monoclinic PbN3Cl (P2_1/m) | HSE06 hybrid DFT | calculated energy band gap: 3.9 eV
orthorhombic Rb2WClI2Br3 (Fmm2), under uniaxial strain of +1% in the [100] direction | HSE06 hybrid DFT (remark: doubtful) | calculated energy band gap: 0.3 eV
tetragonal intermetallic V4Co5Bi5 (I-4), keeping the V4Co5Sb5 lattice | HSE06 hybrid DFT | calculated energy band gap: 1.2 eV
trigonal Pb5Se4Te (P3m1) | r2SCAN meta-GGA | calculated energy band gap: 1.0 eV
PbCa2CuSi2O8 (P-3m1) | LDA+U | calculated energy band gap: 0.0 eV
tetragonal intermetallic MgAg2Cd (P4/mmm) | r2SCAN meta-GGA | calculated energy band gap: 0.0 eV
cubic intermetallic CrAl (Fd-3m), ε_biax = +3% in the (110) plane | evGW0@r2SCAN | calculated energy band gap: 0.7 eV
monoclinic C6H3Cl3 (C2/c), ε_biax = -0.8% in the (001) plane | DSH | calculated energy band gap: 6.7 eV